DFT results

| Formula | Space group | Theory | Remark | Softest optical mode frequency at q = 0 (negative if unstable) [cm^-1] |
|---|---|---|---|---|
| Co₃IrNi₂ | P2/m, monoclinic | DFT-PBEsol | - | 105.2 |
| InGa₄P₂As₃ | Imm2, orthorhombic | PET-MAD-S 1.6 (machine-learned potential) | - | 56.74 |
| FeSbP | Pmn2₁, orthorhombic | SevenNet-l3i5 (machine-learned potential) | - | 83.48 |
| MoWO₆ | P4mm, tetragonal | DFT-PBEsol | doubtful: two programs disagree under PBEsol | -410.6 |